Calculated properties

Formula, Space group, Case, Functional, Ionisation energy [eV]
PdSnSe4, C2/m, "sheet, 2 layers", DFT-LDA, 5.74